Relaxed structures from a DFT study of interstitial H near the interface of HfO2 on Ge(001)

They can include metastable forms and reference structures, such as a clean host or a free molecule. Learned potentials proposed many of the starting structures, and made any amorphous part.

A periodic cell (Ge88H5Hf37O86, charge -1), relaxed in r2SCAN:
216
Lattice="11.3521 0 0 0 11.3521 0 -0.0988 -0.4446 27.7928" pbc="T T T"
H 0.438 5.627 0.349
Ge 0.301 2.515 0.443
Ge 8.193 5.538 0.538
Ge 5.893 7.958 0.507
Ge 11.075 8.79 0.48
Ge 2.689 0.143 0.597
Ge 3.379 5.032 0.561
Ge 5.121 3.202 0.702
Ge 8.792 11.336 0.692
Ge 1.122 4.629 1.355
Ge 9.808 7.063 1.737
Ge 7.076 9.825 1.731
Ge 1.324 9.942 1.945
Ge 6.952 4.113 2.048
Ge 4.236 6.89 1.951
Ge 4.145 1.432 2.05
Ge 10.133 1.405 2.093
Ge 11.264 5.641 3.216
Ge 2.788 8.424 3.249
Ge 5.649 11.239 3.209
Ge 2.581 2.849 3.306
Ge 8.456 8.45 3.268
Ge 8.514 2.752 3.364
Ge 5.636 5.584 3.495
Ge 0.054 11.272 3.546
Ge 7.086 1.257 4.701
Ge 1.38 6.981 4.682
Ge 4.246 9.83 4.695
Ge 4.166 4.068 4.758
Ge 9.942 4.202 4.751
Ge 7.093 7.041 4.786
Ge 9.886 9.806 4.768
Ge 1.504 1.351 4.894
Ge 5.672 2.706 6.127
Ge 2.804 5.564 6.128
Ge -0.018 8.38 6.143
Ge -0.011 2.749 6.206
Ge 8.517 5.611 6.184
Ge 5.646 8.435 6.175
Ge 2.868 11.209 6.224
Ge 8.482 11.237 6.169
Ge 4.296 1.307 7.609
Ge 9.89 1.321 7.589
Ge 7.079 4.14 7.554
Ge 1.407 4.195 7.604
Ge 4.199 6.99 7.56
Ge 9.936 7.004 7.622
Ge 1.401 9.784 7.58
Ge 7.077 9.845 7.605
Ge -0.026 -0.13 8.968
Ge 5.69 -0.103 9.043
Ge 2.85 2.753 8.988
Ge 8.501 2.766 9.008
Ge -0.007 5.586 9.038
Ge 5.632 5.559 8.954
Ge 2.784 8.37 9.017
Ge 8.522 8.451 9.025
Ge 1.401 1.303 10.338
Ge 7.063 6.987 10.341
Ge 7.112 1.338 10.436
Ge 9.956 4.146 10.443
Ge 4.22 9.804 10.383
Ge 4.237 4.182 10.455
Ge 1.36 7.007 10.498
Ge 9.949 9.857 10.499
Ge 2.796 -0.106 11.751
Ge 0.028 2.661 11.826
Ge 5.68 2.738 11.841
Ge 8.522 5.641 11.763
Ge 5.623 8.358 11.765
Ge 8.577 0.004 11.896
Ge 2.738 5.545 11.889
Ge -0.006 8.441 11.991
Ge 7.047 9.884 13.078
Ge 4.152 1.338 13.171
Ge 7.275 4.07 13.162
Ge 4.186 6.956 13.243
Ge 1.32 4.119 13.317
Ge 1.477 9.915 13.346
Ge 10.041 1.328 13.433
Ge 9.887 6.973 13.366
Ge 5.879 5.618 14.319
Ge 5.503 -0.199 14.441
Ge 9.117 3.269 14.634
Ge 10.812 5.072 14.557
Ge 8.179 8.334 14.553
Ge 3.179 8.72 14.629
Ge 2.623 2.527 14.68
O 6.75 7.197 14.724
Ge 0.266 0.073 14.914
O 4.386 9.975 15.246
O 1.481 1.332 15.54
H 6.312 0.468 15.571
O 5.815 5.18 16.037
H 11.258 5.332 15.983
O 3.558 2.85 16.1
O 2.569 8.449 16.227
O 8.72 2.988 16.347
O 2.975 5.624 16.338
O 7.985 8.786 16.264
O 10.875 10.783 16.344
O 8.438 5.903 16.687
Hf 6.555 7.092 16.877
O -0.01 7.9 17.023
O 4.924 8.03 17.216
O 4.3 0.523 17.335
Hf 1.814 6.891 17.424
O 8.066 0.484 17.489
O 5.768 3.001 17.507
Hf 7.477 4.154 17.492
Hf 3.974 4.399 17.525
O 2.058 10.636 17.536
Hf 3.996 9.785 17.565
Hf 2.401 1.295 17.728
O 0.236 5.637 17.928
Hf 6.183 1.073 17.956
Hf 0.229 9.702 18.039
O 2.19 3.324 18.082
Hf 9.8 6.709 18.202
Hf 8.152 9.81 18.156
O 6.091 10.255 18.168
O 5.816 5.6 18.38
Hf 9.71 1.549 18.514
O 7.586 7.688 18.539
O 0.472 1.218 18.577
O 9.837 8.617 18.835
O 2.804 5.672 18.872
O 1.867 8.325 18.885
O 9.84 10.896 18.857
O 8.009 2.69 18.997
O 10.423 3.476 18.98
O 8.291 5.234 18.992
Hf 0.883 4.243 19.272
O 3.952 9.884 19.579
O 2.858 1.113 19.754
O 5.733 0.943 19.857
O 4.23 3.748 19.859
Hf 6.759 6.418 19.956
O 0.587 10.219 20.049
O 7.732 10.181 20.132
O 10.198 6.155 20.172
Hf 9.032 4.015 20.496
O 5.951 8.149 20.523
O 10.066 1.378 20.625
Hf 5.738 10.229 20.605
Hf 0.97 0.852 20.686
Hf 2.414 9.102 20.742
O 1.231 2.873 20.817
Hf 3.386 5.432 20.83
Hf 4.415 2.075 20.882
O 1.235 5.438 20.969
Hf 9.569 10.386 20.961
O 3.333 7.356 21.326
O 7.812 5.415 21.368
O 5.339 5.771 21.494
O 10.445 3.982 21.922
Hf 10.98 6.737 21.921
O 9.53 8.569 21.89
O 4.177 9.55 22.04
O 2.021 10.84 21.983
O 8.052 3.007 22.079
O 0.894 8.318 22.099
O 5.435 0.326 22.236
O 10.912 -0.169 22.353
O 8.372 0.14 22.372
Hf 5.147 7.759 22.415
O 3.198 1.747 22.462
O 5.336 3.093 22.488
O 3.025 4.378 22.509
Hf 0.996 3.892 22.61
O 6.744 9.238 22.716
Hf 9.64 1.82 22.752
Hf 6.725 4.486 22.816
Hf 3.654 -0.119 23.298
O 0.355 2.025 23.344
O 9.561 6.438 23.359
O 6.777 6.74 23.368
Hf 0.624 9.851 23.441
O 0.729 5.766 23.474
Hf 8.385 8.206 23.631
Hf 6.811 -0.184 23.761
Hf 3.834 3.205 23.943
O 4.595 7.5 24.343
O 2.476 9.832 24.26
O 9.567 3.396 24.424
O 10.359 9.025 24.426
O 9.422 0.926 24.623
O 4.966 4.744 24.58
O 5.018 10.459 24.638
O 1.833 3.676 24.653
O 7.405 4.615 24.736
O 6.89 1.606 24.799
O 3.082 1.385 24.896
O 8.008 9.888 24.883
O 0.36 -0.207 25.135
Hf 9.362 5.386 25.061
Hf 1.095 1.693 25.21
Hf 6.107 6.324 25.285
Hf 1.509 5.763 25.386
O 8.139 7.035 25.462
Hf 3.685 8.895 25.587
Hf 9.77 10.571 25.607
Hf 8.449 2.357 25.729
O 2.173 7.573 25.71
O 11.054 5.723 26.066
O 10.97 2.283 26.575
O 2.897 5.001 26.709
O 5.246 7.837 26.665
O 8.557 0.535 27.009
O 8.678 4.133 26.965
H 0.271 7.95 26.956
H 5.498 2.377 27.078
O 3.336 10.038 27.202
O 1.559 0.997 27.583
O 6.708 6.055 27.594
O 9.883 9.735 27.606

A periodic cell (Ge88H5Hf37O86, charge -1), relaxed in r2SCAN:
216
Lattice="11.3521 0 0 0 11.3521 0 -0.0988 -0.4446 27.7928" pbc="T T T"
H 11.228 5.69 0.378
Ge 11.14 8.787 0.403
Ge 0.329 2.463 0.498
Ge 8.143 5.502 0.524
Ge 5.855 7.971 0.529
Ge 2.628 0.072 0.634
Ge 5.089 3.26 0.686
Ge 3.232 5 0.666
Ge 8.733 11.264 0.728
Ge 10.272 6.604 1.219
Ge 7.103 9.735 1.819
Ge 4.173 6.897 1.943
Ge 4.206 1.375 1.951
Ge 1.441 4.069 2.007
Ge 1.268 9.917 2.002
Ge 10.058 1.394 2.079
Ge 6.908 4.13 2.078
Ge 11.283 5.579 3.245
Ge 8.634 8.262 3.152
Ge 5.657 11.214 3.213
Ge 2.749 8.415 3.279
Ge 8.474 2.759 3.375
Ge 2.78 2.652 3.47
Ge 5.621 5.642 3.499
Ge 11.307 11.255 3.554
Ge 7.051 1.269 4.712
Ge 1.33 6.993 4.706
Ge 4.211 9.846 4.698
Ge 4.189 4.15 4.81
Ge 9.875 4.235 4.768
Ge 7.096 7.135 4.758
Ge 9.769 9.781 4.758
Ge 1.386 1.318 4.924
Ge 5.653 2.721 6.148
Ge 11.277 8.419 6.135
Ge 8.453 -0.09 6.178
Ge 11.284 2.798 6.219
Ge 2.757 5.599 6.153
Ge 8.45 5.659 6.18
Ge 5.618 8.458 6.177
Ge 2.84 11.232 6.227
Ge 4.27 1.328 7.619
Ge 9.854 1.345 7.594
Ge 1.379 4.213 7.619
Ge 7.054 4.174 7.558
Ge 4.178 7.018 7.561
Ge 9.908 7.022 7.619
Ge 1.364 9.801 7.568
Ge 7.05 9.869 7.607
Ge 5.678 -0.08 9.049
Ge 11.303 -0.102 8.956
Ge 2.83 2.777 8.992
Ge 8.481 2.801 9.005
Ge -0.032 5.616 9.046
Ge 5.608 5.591 8.955
Ge 2.758 8.394 9.001
Ge 8.507 8.48 9.021
Ge 1.376 1.324 10.325
Ge 7.051 7.02 10.332
Ge 7.108 1.372 10.435
Ge 4.218 4.213 10.449
Ge 9.931 4.172 10.444
Ge 4.203 9.815 10.361
Ge 1.346 7.045 10.498
Ge 9.942 9.886 10.495
Ge 2.78 -0.097 11.71
Ge 0.016 2.69 11.813
Ge 5.663 2.767 11.824
Ge 8.502 5.676 11.756
Ge 5.617 8.391 11.753
Ge 8.594 0.044 11.894
Ge 2.728 5.582 11.882
Ge -0.008 8.485 11.997
Ge 4.128 1.343 13.108
Ge 7.243 4.108 13.145
Ge 7.043 9.934 13.051
Ge 4.183 6.995 13.233
Ge 1.312 4.145 13.292
Ge 9.881 7.01 13.348
Ge 1.478 9.979 13.354
Ge 10.062 1.367 13.454
Ge 5.872 5.667 14.322
Ge 5.519 -0.127 14.409
Ge 10.804 5.1 14.525
Ge 8.182 8.388 14.514
Ge 2.676 2.583 14.617
Ge 9.096 3.315 14.588
Ge 3.2 8.776 14.6
O 6.766 7.241 14.714
Ge 0.352 0.176 14.966
O 4.435 10.018 15.232
H 6.303 0.593 15.518
O 1.589 1.419 15.593
O 3.889 3.115 15.71
H 11.251 5.328 15.956
O 5.873 5.265 16.053
O 3.077 5.649 16.179
O 2.667 8.447 16.21
O 8.013 8.837 16.227
O 8.694 3.058 16.289
O 11.005 10.808 16.396
O 8.501 5.967 16.679
Hf 6.658 7.158 16.873
O 0.164 7.801 16.898
Hf 4.121 4.397 17.32
O 4.981 8.003 17.292
O 4.35 0.686 17.413
Hf 1.962 6.814 17.353
O 2.206 10.628 17.412
O 8.221 0.543 17.528
O 5.859 3.043 17.463
Hf 7.56 4.221 17.51
Hf 4.165 9.813 17.498
O 6.172 10.366 17.805
Hf 2.448 1.21 17.892
O 2.363 3.251 17.858
O 0.355 5.602 17.921
Hf 0.485 9.577 17.91
Hf 6.269 1.142 18.009
Hf 9.938 6.791 18.096
Hf 8.231 9.902 18.12
O 5.985 5.613 18.393
O 9.94 8.824 18.424
O 7.688 7.765 18.548
O 0.464 1.267 18.639
Hf 9.726 1.563 18.636
O 2.974 5.579 18.738
O 1.988 8.252 18.82
O 10.47 3.53 18.916
O 8 2.715 19
O 8.474 5.269 19.001
Hf 1.016 4.109 19.122
O 9.729 -0.302 19.375
O 4.036 9.877 19.55
O 0.883 10.253 19.838
O 5.741 0.89 19.903
O 2.848 1.066 19.876
O 4.281 3.654 19.908
Hf 6.892 6.492 19.945
O 10.323 6.631 20.044
O 7.539 10.111 20.047
Hf 9.117 3.985 20.485
O 5.944 8.146 20.57
Hf 0.833 0.803 20.72
Hf 3.442 5.381 20.732
Hf 2.417 9.089 20.688
Hf 5.65 10.233 20.742
O 10.007 1.833 20.776
O 1.2 2.828 20.782
O 1.347 5.34 20.781
Hf 4.417 2.033 20.972
Hf 9.166 10.341 21.206
O 7.93 5.477 21.345
O 3.334 7.308 21.267
O 5.397 5.746 21.441
O 10.507 4.482 21.85
Hf 10.878 6.702 21.919
O 9.349 8.504 21.948
O 0.824 8.339 22.021
O 1.924 10.854 22.04
O 8.064 3.087 22.081
O 4.081 9.526 22.073
O 10.797 -0.193 22.195
O 5.328 0.322 22.338
O 8.176 0.226 22.442
Hf 5.07 7.707 22.387
O 3.149 1.758 22.522
Hf 1.029 3.955 22.499
O 3.063 4.399 22.488
O 5.334 3.121 22.604
Hf 6.743 4.543 22.713
O 6.681 9.276 22.748
Hf 9.522 1.834 22.82
O 0.221 2.109 23.284
Hf 3.522 -0.112 23.364
O 0.825 5.838 23.398
O 9.501 6.437 23.447
O 6.688 6.735 23.374
Hf 0.562 9.83 23.373
Hf 8.281 8.141 23.73
Hf 6.655 -0.246 23.917
Hf 3.781 3.232 23.997
O 4.531 7.497 24.334
O 2.367 9.767 24.286
O 9.396 3.332 24.432
O 10.296 9.026 24.4
O 1.765 3.679 24.576
O 9.345 0.873 24.661
O 7.21 4.631 24.658
O 4.898 10.442 24.708
O 2.969 1.379 24.935
O 6.763 1.543 24.921
O 4.673 4.755 24.937
O 7.942 9.857 24.952
O 0.283 -0.17 25.053
Hf 9.207 5.327 25.085
Hf 0.989 1.743 25.166
Hf 5.961 6.287 25.311
Hf 1.421 5.704 25.368
O 8.031 6.992 25.511
Hf 3.59 8.832 25.62
Hf 9.75 10.525 25.632
Hf 8.345 2.252 25.802
O 2.163 7.467 25.789
O 10.936 5.7 25.963
O 11.029 2.379 26.642
O 5.18 7.812 26.68
O 8.487 4.054 26.908
O 2.405 4.817 26.917
H 0.402 8.181 26.855
O 8.537 0.49 27.043
H 5.492 2.416 27.078
O 3.267 9.957 27.243
O 1.468 0.86 27.597
O 6.66 6.052 27.639
O 9.844 9.686 27.622

A periodic cell (Ge88H5Hf37O86, charge -1), relaxed in r2SCAN:
216
Lattice="11.3521 0 0 0 11.3521 0 -0.0988 -0.4446 27.7928" pbc="T T T"
O 1.132 0.767 0.145
Ge 0.831 2.544 0.134
Ge 5.872 7.946 0.513
Ge 11.127 8.702 0.531
Ge 8.116 5.467 0.552
Ge 5.048 3.22 0.654
Ge 3.255 5.025 0.687
Ge 2.57 11.223 0.736
Ge 8.942 11.289 0.769
Ge 9.791 6.973 1.708
Ge 7.124 9.798 1.692
Ge 4.141 1.332 1.912
Ge 10.241 1.572 1.993
Ge 1.425 4.061 1.987
Ge 4.209 6.884 1.963
Ge 6.9 4.016 2.057
Ge 1.279 9.769 2.143
Ge 11.224 5.543 3.195
Ge 5.643 11.189 3.177
Ge 8.465 2.625 3.346
Ge 8.455 8.39 3.257
Ge 2.77 8.309 3.371
Ge 2.75 2.625 3.462
Ge 5.629 5.558 3.465
Ge 11.292 11.279 3.501
Ge 7.018 1.224 4.716
Ge 9.839 4.154 4.723
Ge 1.321 6.883 4.716
Ge 4.232 9.812 4.699
Ge 4.184 4.099 4.803
Ge 7.071 7.018 4.779
Ge 9.853 9.783 4.76
Ge 1.385 1.267 4.923
Ge 11.297 8.356 6.132
Ge 5.639 2.676 6.154
Ge 11.29 2.767 6.194
Ge 2.759 5.527 6.165
Ge 8.489 5.602 6.182
Ge 5.642 8.432 6.172
Ge 2.861 11.206 6.226
Ge 8.441 11.21 6.156
Ge 7.052 4.141 7.547
Ge 4.184 6.985 7.542
Ge 4.267 1.305 7.638
Ge 9.858 1.31 7.563
Ge 1.378 4.163 7.628
Ge 9.911 6.997 7.625
Ge 1.378 9.77 7.554
Ge 7.069 9.833 7.615
Ge 11.312 -0.126 8.94
Ge 5.618 5.572 8.947
Ge 5.698 -0.098 9.043
Ge 2.831 2.754 9.012
Ge 8.488 2.771 8.983
Ge -0.014 5.598 9.037
Ge 2.782 8.381 8.991
Ge 8.517 8.456 9.035
Ge 1.379 1.302 10.326
Ge 7.045 7.007 10.341
Ge 7.122 1.358 10.432
Ge 9.936 4.161 10.415
Ge 4.226 9.807 10.355
Ge 4.228 4.209 10.452
Ge 1.365 7.033 10.485
Ge 9.95 9.878 10.493
Ge 2.816 -0.092 11.702
Ge 8.518 5.668 11.741
Ge 0.014 2.691 11.787
Ge 5.686 2.767 11.819
Ge 5.621 8.39 11.771
Ge 8.603 0.04 11.899
Ge 2.745 5.589 11.889
Ge 0.019 8.487 11.98
Ge 4.157 1.357 13.115
Ge 7.269 4.109 13.143
Ge 7.05 9.937 13.07
Ge 1.316 4.138 13.264
Ge 4.179 7.01 13.268
Ge 9.905 7.01 13.325
Ge 1.525 9.972 13.322
Ge 10.08 1.382 13.436
Ge 5.897 5.682 14.301
Ge 5.519 -0.125 14.435
Ge 10.829 5.111 14.512
Ge 8.222 8.394 14.514
Ge 2.698 2.614 14.61
Ge 9.122 3.327 14.596
O 6.787 7.266 14.707
Ge 3.206 8.803 14.654
Ge 0.415 0.203 14.881
O 4.403 10.07 15.273
H 6.305 0.58 15.553
O 1.635 1.43 15.576
O 3.855 3.249 15.708
H 11.283 5.383 15.932
O 5.87 5.285 16.034
O 2.572 8.557 16.247
O 8.078 8.869 16.234
O 8.707 3.082 16.301
O 3.027 5.809 16.253
O 11.038 10.829 16.269
O 8.488 6.003 16.666
Hf 6.624 7.181 16.852
O -0.017 7.975 17.044
O 4.991 8.129 17.205
Hf 4.06 4.516 17.339
O 4.323 0.678 17.428
Hf 1.865 6.968 17.414
O 8.086 0.623 17.534
O 5.799 3.105 17.505
Hf 7.512 4.239 17.468
Hf 4.1 9.879 17.61
O 2.131 10.675 17.596
O 2.341 3.34 17.883
O 0.298 5.689 17.875
Hf 2.4 1.288 17.951
Hf 0.307 9.782 17.974
Hf 6.216 1.211 18.059
Hf 8.148 9.931 18.095
O 6.164 10.387 18.054
Hf 9.867 6.784 18.178
O 5.859 5.707 18.359
O 7.66 7.81 18.514
O 0.479 1.327 18.649
Hf 9.722 1.62 18.594
O 9.926 10.918 18.673
O 2.873 5.668 18.79
O 10.472 3.566 18.92
O 1.943 8.388 18.88
O 8.024 2.802 18.991
O 8.324 5.337 18.952
O 9.969 8.65 19.035
Hf 1.006 4.244 19.132
O 4.091 9.94 19.63
O 2.841 1.105 19.912
Hf 6.807 6.535 19.93
O 5.797 0.959 19.97
O 4.241 3.716 19.965
O 0.609 10.315 20.02
O 10.252 6.177 20.088
O 7.876 10.245 20.133
Hf 9.139 4.177 20.44
O 10.029 1.484 20.648
O 6.014 8.241 20.562
O 1.203 2.939 20.728
Hf 2.463 9.161 20.726
Hf 9.822 9.973 20.706
Hf 3.424 5.441 20.783
Hf 5.867 10.305 20.804
Hf 0.883 0.932 20.884
O 1.322 5.429 20.856
Hf 4.436 2.075 21.015
O 7.89 5.568 21.324
O 3.356 7.397 21.262
O 5.382 5.813 21.434
O 10.492 4.41 21.92
Hf 10.89 6.652 21.937
O 9.415 8.375 21.86
O 8.104 3.147 21.986
O 0.803 8.318 21.952
O 4.149 9.591 22.074
O 1.93 10.859 22.066
O 10.729 10.98 22.26
O 5.33 0.384 22.383
Hf 5.104 7.79 22.407
O 8.053 0.335 22.539
O 3.113 1.803 22.492
Hf 1.006 3.976 22.5
O 3.047 4.476 22.541
O 5.325 3.164 22.643
Hf 9.408 1.702 22.7
Hf 6.774 4.564 22.702
O 6.68 9.308 22.754
O 0.282 1.968 22.997
Hf 3.549 -0.102 23.388
O 0.779 5.852 23.441
O 6.708 6.77 23.355
Hf 0.586 9.745 23.403
O 9.513 6.419 23.452
Hf 8.33 8.171 23.68
Hf 6.709 -0.182 23.962
Hf 3.737 3.27 24.011
O 2.443 9.69 24.212
O 4.535 7.483 24.324
O 9.5 3.362 24.428
O 10.334 8.939 24.415
O 9.622 0.893 24.645
O 1.665 3.661 24.556
O 7.246 4.668 24.629
O 4.892 10.477 24.753
O 2.865 1.359 24.867
O 8.032 9.888 24.91
O 7.006 1.53 25.033
Hf 0.85 1.702 24.959
O 4.68 4.741 24.962
O 0.403 -0.29 25.057
Hf 9.227 5.342 25.104
Hf 5.989 6.296 25.289
Hf 1.385 5.718 25.413
O 8.038 7.028 25.488
Hf 3.597 8.824 25.619
Hf 9.835 10.488 25.637
O 2.111 7.499 25.755
Hf 8.637 2.228 25.867
O 10.929 5.674 26.093
O 10.934 2.205 26.553
O 5.189 7.788 26.672
O 8.568 4.088 26.935
O 2.442 4.928 26.946
O 8.662 0.394 27.023
H 1.984 2.408 26.999
H 5.429 2.381 27.04
H 0.429 7.876 27.059
O 3.254 9.872 27.281
O 6.658 6.017 27.622
O 9.938 9.609 27.637

A periodic cell (Ge88H5Hf37O86, charge -1), relaxed in r2SCAN:
216
Lattice="11.3521 0 0 0 11.3521 0 -0.0988 -0.4446 27.7928" pbc="T T T"
Ge 7.778 5.62 0.262
Ge 0.548 2.556 0.503
Ge 6.254 7.933 0.485
Ge 10.964 8.84 0.468
Ge 2.705 0.067 0.619
Ge 3.5 5.094 0.613
Ge 8.698 0.111 0.701
Ge 5.192 3.252 0.717
Ge 9.661 7.002 1.569
Ge 6.986 9.956 1.733
Ge 4.367 7.067 1.845
Ge 1.593 4.248 1.931
Ge 1.289 9.928 1.927
Ge 4.2 1.437 1.976
Ge 10.144 1.521 1.994
Ge 6.985 4.202 2.057
Ge 11.305 5.716 3.091
Ge 2.805 8.446 3.21
Ge 8.451 8.507 3.179
Ge 5.667 0.002 3.268
Ge 8.563 2.854 3.34
Ge 5.638 5.684 3.449
Ge 0.013 -0.016 3.458
Ge 2.806 2.778 3.462
Ge 1.383 7.035 4.645
Ge 7.111 1.377 4.709
Ge 9.976 4.321 4.7
Ge 7.099 7.133 4.749
Ge 4.233 9.899 4.671
Ge 9.868 9.855 4.711
Ge 4.245 4.217 4.816
Ge 1.415 1.388 4.881
Ge 8.484 -0.056 6.14
Ge 2.785 5.644 6.136
Ge 8.523 5.701 6.146
Ge -0.019 8.451 6.098
Ge 2.866 -0.063 6.196
Ge 5.703 2.793 6.158
Ge 11.32 2.853 6.192
Ge 5.644 8.507 6.153
Ge 4.207 7.057 7.549
Ge 1.392 9.856 7.548
Ge 4.298 1.376 7.6
Ge 9.886 1.384 7.564
Ge 7.101 4.237 7.556
Ge 1.413 4.252 7.611
Ge 9.94 7.082 7.599
Ge 7.079 9.907 7.591
Ge -0.033 -0.065 8.95
Ge 5.693 -0.044 9.035
Ge 2.856 2.809 8.993
Ge 8.499 2.823 8.995
Ge 5.635 5.632 8.959
Ge -0.018 5.651 9.027
Ge 2.781 8.438 8.989
Ge 8.521 8.511 9.021
Ge 1.395 1.355 10.33
Ge 7.116 1.397 10.439
Ge 9.947 4.199 10.432
Ge 7.065 7.048 10.352
Ge 4.221 9.852 10.365
Ge 4.247 4.237 10.458
Ge 1.359 7.072 10.481
Ge 9.948 9.923 10.495
Ge 2.783 -0.075 11.727
Ge 0.021 2.718 11.813
Ge 8.504 5.671 11.769
Ge 5.625 8.421 11.768
Ge 8.583 0.06 11.912
Ge 5.682 2.781 11.855
Ge 2.731 5.599 11.875
Ge -0.009 8.5 11.986
Ge 4.134 1.355 13.141
Ge 7.048 9.94 13.099
Ge 7.269 4.107 13.205
Ge 4.178 7.008 13.229
Ge 1.315 4.162 13.303
Ge 9.882 7.013 13.342
Ge 1.474 9.973 13.357
Ge 10.061 1.392 13.452
Ge 5.848 5.663 14.329
Ge 5.479 -0.159 14.452
Ge 10.822 5.13 14.549
Ge 8.18 8.359 14.546
Ge 2.653 2.582 14.643
Ge 3.173 8.758 14.626
Ge 9.137 3.319 14.676
O 6.744 7.235 14.746
Ge 0.304 0.152 14.954
O 4.398 9.987 15.272
H 6.265 0.55 15.575
O 1.56 1.385 15.596
O 3.796 3.1 15.814
H 11.273 5.423 15.966
O 5.772 5.253 16.055
O 2.565 8.471 16.224
O 2.948 5.685 16.289
O 8.048 8.782 16.272
O 8.792 3.01 16.4
O 10.899 10.864 16.387
O 8.425 5.911 16.719
Hf 6.571 7.107 16.894
O -0.044 7.953 17.086
O 4.895 7.977 17.289
O 4.235 0.569 17.36
Hf 4.019 4.424 17.393
Hf 1.819 6.915 17.42
O 8.058 0.535 17.514
O 5.831 3.003 17.474
Hf 7.526 4.164 17.548
Hf 4.019 9.759 17.582
O 2.05 10.579 17.57
Hf 2.324 1.213 17.835
Hf 6.139 1.067 17.931
O 2.234 3.271 17.897
O 0.25 5.663 17.933
O 6.092 10.262 17.965
Hf 0.214 9.742 18.084
Hf 8.135 9.855 18.119
Hf 9.817 6.764 18.237
O 5.888 5.581 18.405
Hf 9.688 1.591 18.547
O 7.612 7.707 18.549
O 0.432 1.194 18.646
O 2.825 5.629 18.801
O 1.878 8.308 18.923
O 9.801 10.944 18.924
O 10.482 3.516 18.963
O 8.369 5.25 19.034
O 9.832 8.676 18.964
O 8.048 2.74 19.066
Hf 0.983 4.215 19.17
O 3.988 9.853 19.618
O 5.715 0.867 19.848
O 2.787 1.036 19.822
O 4.197 3.674 19.758
Hf 6.817 6.424 19.972
O 7.672 10.099 20.086
O 0.595 10.218 20.086
O 10.24 6.241 20.168
Hf 9.161 4.044 20.533
O 5.933 8.107 20.563
O 10.084 1.557 20.695
Hf 5.732 10.178 20.714
Hf 0.88 0.841 20.805
Hf 4.38 2.024 20.811
O 1.211 2.868 20.763
Hf 3.427 5.386 20.759
Hf 2.395 9.059 20.776
O 1.313 5.403 20.907
Hf 9.522 10.154 20.933
O 3.327 7.3 21.322
O 7.864 5.402 21.389
O 5.369 5.722 21.458
O 9.419 8.409 21.939
O 10.526 4.373 22.002
Hf 10.971 6.617 21.977
O 8.171 2.995 22.107
O 0.836 8.302 22.145
O 4.113 9.468 22.1
O 1.954 10.796 22.09
O 10.808 -0.263 22.32
O 8.305 0 22.262
O 5.431 0.216 22.29
O 5.399 2.992 22.333
O 3.232 1.639 22.444
O 3.107 4.239 22.382
Hf 1.069 3.893 22.543
Hf 5.119 7.676 22.451
Hf 6.696 4.436 22.734
O 6.697 9.174 22.748
Hf 9.561 1.641 22.763
O 0.325 2.01 23.226
Hf 3.63 -0.221 23.349
O 6.78 6.662 23.396
O 0.914 5.785 23.497
O 9.646 6.402 23.549
Hf 0.585 9.817 23.495
Hf 8.338 8.076 23.709
Hf 6.829 -0.255 23.791
Hf 3.926 3.043 23.854
O 4.985 4.653 24.367
O 4.485 7.367 24.35
O 2.397 9.797 24.413
O 8.827 0.76 24.538
O 9.564 3.124 24.537
O 1.948 3.611 24.535
O 10.303 9.023 24.482
O 7.441 4.358 24.625
O 6.421 1.624 24.723
O 4.998 10.324 24.671
O 3.063 1.29 24.883
O 7.894 9.699 24.963
O 0.104 -0.042 25.083
Hf 9.295 5.168 25.093
Hf 1.129 1.728 25.162
Hf 6.007 6.164 25.322
Hf 1.711 5.7 25.359
Hf 8.012 2.385 25.62
O 8.082 6.762 25.575
Hf 9.608 10.563 25.618
Hf 3.765 8.84 25.655
O 2.229 7.481 25.861
O 11.189 5.255 26.131
H 11.253 4.322 26.509
O 0.105 2.708 26.662
O 5.405 7.768 26.651
O 2.853 4.814 26.753
O 8.639 4.082 26.924
H 0.154 8.049 26.916
O 8.431 0.636 26.98
H 5.559 2.34 27.113
O 6.164 5.139 27.056
O 3.426 9.969 27.267
O 1.556 0.853 27.541
O 9.775 9.818 27.603
